Pd4RhSc5 [No. 123], neutral Pd monovacancy (8-fold site), 40-atom simulation cell | r²SCAN+SOC | near-Fermi-level density of states (DOS, window half-width ≈ 0.4 eV): 0.651 states/eV per atom
S3V2 [No. 167], (10-11)-oriented surface, 7.0 Å thick | r2SCAN (remark: doubtful) | VBM depth below vacuum: 5.40 eV
Ca2MnO4, (010) surface slab, about 14 Å thick, orientation given in the ordered crystal's axes, with magnesium in place of the outermost calcium | PBEsol | magnetic moment: 0.43 μ_B/atom
Ca3Ga3Ge2Rh [No. 189], (10-10)-oriented surface, 11.9 Å thick | HSE06 | work function: 2.93 eV